Simulation summary

| compound | system | method | remark | result |
|---|---|---|---|---|
| SiO2(101) (α-cristobalite, single SiOH: 4.9 nm⁻²) | O atom (in a molecule with no bond to the surface; bonded to S) of intact adsorbed MeSO3H, 0.61 nm⁻² coverage | HSE06 ΔSCF on r2SCAN+rVV10 geometries | its lab check passed, but had no case like this | BE(O 1s) relative to E_vac of the surface prior to adsorption (single-line experimental calibration) 537.81 eV; ΔBE(O 1s) vs. the substrate peak -0.14 eV |
| monoclinic HfO2(-111) hydroxylated to 2.3 bridged and 2.3 terminal OH groups/nm² | surface O atom (bonded to O and 3 Hf; 1.4 Å below the adsorbate-free surface's top heavy atom) beside reacted F2 (split into 2 × F (on Hf)), 0.76 nm⁻² coverage | PBEsol ΔSCF on r2SCAN+rVV10 geometries | its lab check passed, but had no case like this; other products may be lower; less sure, as electrons probably drifted into a level that the hole pulls down | BE(O 1s) relative to E_vac of the surface prior to adsorption (single-line experimental calibration) 538.24 eV; ΔBE(O 1s) vs. the substrate peak 2.89 eV |
| p(2×2) asymmetric-dimer reconstruction of clean Si(100) | O atom (in Cl2OW; bonded to W, and to Si of the surface) of reacted WOCl4 (split into Cl2OW (on Si) and 2 × Cl (on Si)), 0.85 nm⁻² coverage | r2SCAN ΔSCF on r2SCAN+rVV10 geometries | its lab check passed, but had no case like this; other products may be lower; less sure, as electrons probably drifted into a level that the hole pulls down | BE(O 1s) relative to E_vac of the surface prior to adsorption (single-line experimental calibration) 536.66 eV |
| amorphous Al2O3 with 7.2 OH per nm² | O atom (bonded to C, and to Al of the surface) of intact adsorbed hexafluoroacetylacetone (enol), coverage 0.90 per nm² | PBEsol ΔSCF on r2SCAN+rVV10 geometries | its lab check passed, but had no case like this; one small patch, and a learned potential made the glass; the surface is metastable, as it has a lower form | BE(O 1s) relative to E_vac of the surface prior to adsorption (single-line experimental calibration) 537.65 eV; ΔBE(O 1s) vs. the substrate peak 1.61 eV |
| bare Ge(100), with buckled dimers (p(2×2)) | O atom (bonded to H and C, and to Ge of the surface) of intact adsorbed MeOH, coverage 0.78 per nm² | r2SCAN ΔSCF on r2SCAN+rVV10 geometries | less sure, as electrons probably drifted into a level that the hole pulls down | BE(O 1s) relative to E_vac of the surface prior to adsorption (single-line experimental calibration) 538.96 eV |
| hydroxylated (-111) surface of monoclinic ZrO2 with 4.5 bridging OH groups per nm² | surface O atom (bonded to 3 Zr, and to Zr of the adsorbate; 0.7 Å below the adsorbate-free surface's top heavy atom) beside the adsorbed product of the step (O)2Zr(C5H5)(NMe2)* + H2O → (O)2Zr(C5H5)(OH)* + HNMe2 (earlier: ZrCp(NMe2)3 binds at O-H and loses NMe2 as HNMe2, then the grafted group loses NMe2 as HNMe2 to another O-H), 0.75 nm⁻² coverage | PBEsol ΔSCF on r2SCAN+rVV10 geometries | its lab check passed, but had no case like this; the product may have lower forms | BE(O 1s) relative to E_vac of the surface prior to adsorption (single-line experimental calibration) 534.85 eV; ΔBE(O 1s) vs. the substrate peak 0.02 eV |
| SiO2 film on the Si(001) substrate in model 2 | mean line of the regular O atoms inside the amorphous SiO2 in a stack | HSE06 ΔSCF | one small model of the interface | O 1s binding energy relative to the Si valence band maximum, calibrated to one experimental peak 532.24 eV |
| clean (0001) surface of ruthenium | O atom (bonded to H and Si, and to Ru of the surface) of intact adsorbed SiMe3(OH), 0.99 nm⁻² coverage | PBEsol ΔSCF on r2SCAN+rVV10 geometries | its lab check passed, but had no case like this | binding energy Eb of the oxygen 1s level with respect to the Fermi energy after calibration to one experimental line 532.34 eV |
| H:Si0.5Ge0.5(100)-(2×1) with both atoms of every dimer singly H-terminated | O atom (in OH; bonded to H, and to Si of the surface; one of 2 alike) of reacted H2O2 (split into 2 × OH (on Si)), 0.82 nm⁻² coverage | HSE06 ΔSCF on r2SCAN+rVV10 geometries | one random arrangement of the alloy; other products may be lower | BE(O 1s) relative to E_vac of the surface prior to adsorption (single-line experimental calibration) 536.61 eV |
| hydroxyl-covered wurtzite-type ZnO(0001) bearing 5.6 bridge-bonded OH groups per square nanometer | surface O atom (bonded to H and 2 Zn; donating an H bond to O; 0.2 Å above the adsorbate-free surface's top heavy atom; one of 2 alike) beside the adsorbed product of the step OH* + MeSO3H → O3SMe* + H2O, 0.92 nm⁻² coverage | r2SCAN ΔSCF on r2SCAN+rVV10 geometries | its lab check passed, but had no case like this; the slab has an unscreened polarization field; the slab's own field lowers the top's lines by roughly 0.2 eV against the substrate's; the product may have lower forms | BE(O 1s) relative to E_vac of the surface prior to adsorption (single-line experimental calibration) 533.86 eV; ΔBE(O 1s) vs. the substrate peak 0.58 eV; O 1s CLS in the initial-state approximation, relative to the substrate peak -0.43 eV |
| amorphous InGaZnO4 with a surface OH density of 6.9 nm⁻² | surface O atom (bonded to H and Ga, and to Sn of the adsorbate; 1.1 Å below the adsorbate-free surface's top heavy atom) beside intact adsorbed Sn(NMe2)4, 0.86 nm⁻² coverage | PBEsol ΔSCF on r2SCAN+rVV10 geometries | its lab check passed, but had no case like this; one small patch, and a learned potential made the glass; the surface is metastable, as it has a lower form; at best metastable, as a reacted form is lower | BE(O 1s) relative to E_vac of the surface prior to adsorption (single-line experimental calibration) 536.40 eV; ΔBE(O 1s) vs. the substrate peak 1.75 eV |
| bare Cu(111) | O atom (bonded to Ru) of intact adsorbed RuO4, coverage 1.14 per nm² | PBEsol ΔSCF on r2SCAN+rVV10 geometries | its lab check passed, but had no case like this; a charge-transfer final state, so the main line may lie higher | binding energy Eb of the oxygen 1s level with respect to the Fermi energy after calibration to one experimental line 529.83 eV |